r2SCAN gives monoclinic TiO(SeO₄) (space group C2/c, No. 15) an average QTAIM atomic volume of Ti of 7.0 Å3, an average QTAIM atomic volume of Se of 8.1 Å3 and an average QTAIM atomic volume of O of 15.4 Å3.
r2SCAN predicts that triclinic Bi₇O₄(PO₄)₄ (space group P1̄, No. 2) has a modulus of rigidity of 40.3 GPa, a Young's modulus of 102 GPa, a Poisson's ratio (μ) of 0.27, a ρ of 7.41 g/cm3, a K of 71.1 GPa and an A^U of 0.56.
r²SCAN + SOC gives rhombohedral RbK₂BiBr₆ (space group R3, No. 146) a r2SCAN+SOC band gap of 2.97 eV.
r²SCAN+rVV10 gives monoclinic CsRbGeOS₂ (space group C2/m, No. 12) a b-axis hole mass m_h,b of 1.6 mₑ, an effective mass of holes at 19° to the ab-plane normal of 7.2 mₑ and an effective mass of holes at 19° to the a-axis of 11 mₑ.
r2SCAN gives tetragonal NbNi₉Ga₂ (space group P4/mmm, No. 123) a hyperbolic spectral bandwidth Δ(ħω) of 0.00 eV and a ⟨ε_2^inter⟩ (800–2500 nm) of 58.
r2SCAN gives tetragonal Ti₅IrZn₂ (space group I4/mmm, No. 139) a DOS at E_F with SOC of 0.62 per eV per atom and an atomization energy per atom with SOC of 4.47 eV per atom.
r²SCAN+U gives tetragonal KCuF₃ (potassium copper trifluoride) (space group P4/mbm, No. 127) a distance to the convex hull of 0.0 meV/atom and a ρ of 3.98 g/cm3.
r2SCAN predicts that TiPdIn (space group Cmcm) (remark: metallic, and in good metals electrons carry most of the heat) has a bulk/shear modulus ratio of 2.88, a compressional wave velocity of 4.63 km s⁻¹, a shear wave velocity of 2.25 km s⁻¹, an average speed of sound of 2.53 km s⁻¹, a T_Debye of 291 K and a κ_L,min of 0.76 W/m-K.
r2SCAN gives tetragonal La₅Ru₂Pd (space group I4/mcm, No. 140) a magnitude of C_Q(Pd) of 60.9 MHz and a position of the highest-frequency peak in the palladium NQR spectrum of 18.3 MHz.
r²SCAN shifted to the HSE06 gap predicts that LaPuN3 (space group P-1) has a long-wavelength index of refraction of 3.06, an optical permittivity ε_opt of 9.35, a refractive index at a wavelength of 589 nm of 3.70, a zero-frequency electronic birefringence Δn(0) of 0.456, a birefringence Δn at 589 nm of 1.154 and an optical absorption edge at 1 μm⁻¹ (direct transitions only) of 1.73 eV.
r2SCAN predicts that orthorhombic ZrMn₅Ga₇ (space group Imm2, No. 44) has a magnetic moment per atom of 0.0 μB/atom.
r2SCAN gives monoclinic Er₃FeSi₃ (space group C2/m, No. 12) (remark: metallic, and in good metals electrons carry most of the heat) a bulk/shear modulus ratio of 1.37, a compressional wave velocity of 4.96 km s⁻¹, a shear wave velocity of 3.01 km s⁻¹, an average speed of sound of 3.33 km s⁻¹, a T_Debye of 370 K and a κ_L,min of 0.85 W/m-K.
r2SCAN gives monoclinic Sr₃Pd₄Al₇ (space group C2/m, No. 12) an imaginary part of the interband dielectric function at 0.5 eV of 98, an imaginary part of the interband dielectric function at 0.75 eV of 52, an imaginary part of the interband dielectric function at 1 eV of 30, an imaginary part of the interband dielectric function at 1.25 eV of 23, an imaginary part of the interband dielectric function at 1.5 eV of 16 and an imaginary part of the interband dielectric function at 2 eV of 11.
r²SCAN+rVV10 gives orthorhombic ordered In₁.₅Al₀.₅Cl₃ (space group Cmc2₁, No. 36) a V_zz at the Al nucleus of 0.53 ×10²¹ V/m², an Al quadrupolar asymmetry parameter η_Q of 0.98, a magnitude of C_Q(Al) of 1.86 MHz and a position of the highest-frequency peak in the aluminum NQR spectrum of 0.495 MHz.
r2SCAN predicts that CrS2 (space group Fd-3m) has a Cr 3d orbital occupancy per atom of 4.8, a band center ε_3d − E_F of occupied Cr states of -2.24 eV, a S 3p orbital occupancy per atom of 4.4 and a band center ε_3p − E_F of occupied S states of -2.74 eV.
r²SCAN+rVV10 gives trigonal La₆Al₃Se₁₄ (space group P3, No. 143) a V/N of 26 Å³/atom.